DFT results

When the etch step *MoOF + *F → MoOF2(g) (the Mo is an adatom, and takes F from the terrace) on Mo(110) with 3.6 F per nm² on its terrace (1.12 nm² cell) is calculated with r2SCAN+rVV10, the zero-point correction to the activation barrier is -0.01 eV.
When the product complex of the gas-phase protolysis Rh(CH2CHCH2)3 + (CH3)3CNH2 → Rh((CH3)3CNH)(CH2CHCH2)2 + CH3CHCH2 (multiplicity = 1) is calculated with PBE0-D3(BJ)//ωB97X-D3(BJ) (remark: not checked against measurements), the enthalpy at 298 K relative to the separated reactants is 55.4 kJ/mol.
We ran rev-vdW-DF2//r2SCAN+rVV10 on the reaction Ge (adatom) + Si (top layer) → Ge (top layer) + Si (adatom) (an adatom's exchange into the top layer) on clean Si0.75Ge0.25(001)-(2×1) surface of a layer commensurate with the silicon lattice (−1.0% in-plane strain) (lateral cell area of 2.36 nm²) (remark: not checked against measurements; a spin crossing wasn't calculated; one random arrangement of the alloy) and found that its activation barrier is 1.19 eV and its reverse barrier is 0.89 eV.
When a Zn atom (bonded to 4 O at 1.93 to 2.09 Å) in amorphous InGaZnO4 cooled from the melt at 270 K/ps (pristine, quenched model 4) is calculated with r2SCAN with semicore states (remark: such values missed their lab check; a learned potential made the glass; the sign means little, as η is near 1), the quadrupole coupling C_Q of ⁶⁷Zn is -19.9 MHz.
We ran rev-vdW-DF2 on the surface species SiIOCH(CH2N(CH3)2)(CH3) on Si-terminated NiSi2(111) and found that its O-Si bond length within the adsorbate is 1.67 Å and its Si-I bond length within the adsorbate is 2.66 Å.
When V_S–O_S vacancy–substitution complex, coplanar, in isolated monolayer 2H-MoS2 is calculated with HSE06 hybrid DFT, the most stable charge with Fermi level in mid gap is 0.00 e, the highest stable charge is 0.00 e and the lowest stable charge is -1 e.
We ran transition-state theory on RPBE//r2SCAN+rVV10 on the reaction O-H* + WF6 → O-WF5* + HF (first ligand exchange) on α-cristobalite SiO2(101) with 4.9 single silanols per nm² (1.63 nm² cell) (remark: r2SCAN+rVV10 missed its lab check on barriers) and found that its log10 of the rate of crossing the barrier in s⁻¹ (from the gas at 1 Torr, per free site, 100 °C) is -20.6, its log10 of the rate of crossing the barrier in s⁻¹ (from the gas at 1 Torr, per free site, 200 °C) is -16.3, its log10 of the rate of crossing the barrier in s⁻¹ (from the gas at 1 Torr, per free site, 300 °C) is -13.5 and its log10 of the rate of crossing the barrier in s⁻¹ (from the gas at 1 Torr, per free site, 400 °C) is -11.4.
When off-center Ir on Sc's site in Al3Sc (Pm-3m) is calculated with r2SCAN meta-GGA, the relaxation volume (216-site supercell) is -3.1 Å³, the distance from the defect atom to the nearest Al atom is 2.48 Å, the displacement of the Ir defect atom from the center of its site is 0.73 Å and the Bader charge of the Ir defect atom is -3.70 e.
We ran DD-PBE0 on the chlorine-on-oxygen substitutional defect in In2O3 (amorphous) (O site, host d(O–In) = 2.05, 2.11, 2.20, 2.23 Å, EF = E_CBM, μ = ½E(Cl2) and ½E(O2)) (remark: a learned potential made the glass; not checked against measurements; one site in one model; the ion has left its site, so it's more like an interstitial near a neutral vacancy) and found that its formation energy (charge -1) is 3.72 eV.
We ran ωB97M-V//ωB97X-D3(BJ) on gaseous MoCl3(OEt) (name: trichloro(ethoxo)molybdenum) and found that its Mo 4d share of the extra electron's orbital in the relaxed anion is 68 %, its Cl 3p share of the extra electron's orbital in the relaxed anion is 21 %, its O 2p share of the extra electron's orbital in the relaxed anion is 5 %, its share of the extra electron's orbital in the relaxed anion that lies outside the free atoms' occupied shells is 5 % and its root-mean-square radius of the extra electron's orbital in the relaxed anion is 1.6 Å.
When N on O's site next to interstitial H in monoclinic ZrO2 (P21/c) (charge +1, spin 1/2, on the O site with 3 Zr at a mean 2.09 Å, about C1 symmetry, nucleus: Zr with 6 O at 2.05 to 2.23 Å and 1 N at 2.37 Å, 2.37 Å from the atom with the most spin) is calculated with DD-PBE0 on HSE06 geometries (remark: this charge is never the stable one; the isotropic part is numerically unsure by about 3 MHz; the isotropic part lacks core polarization), the isotropic ⁹¹Zr hyperfine coupling a is -5.10 MHz.
We ran CCSD(T)-corrected RPA+rSE//r2SCAN+rVV10 on HF adsorption on Si(100)-2×1 with a single H on each atom of every dimer (adsorbed as the whole molecule, 0.85 per square nanometre) (remark: not checked against measurements) and found that its adsorption energy (negative if bound) is -0.16 eV.